DFT results

Sr2Ca2MgCdAs2Sb2 [Cm] / DFT-LDA (remark: doubtful: it includes the strain energy of another functional's geometry) / energy of mixing ΔE_mix (reference states: SrCaMgAsSb and SrCaCdAsSb, both in space group Cmc21) 0.127 meV per atom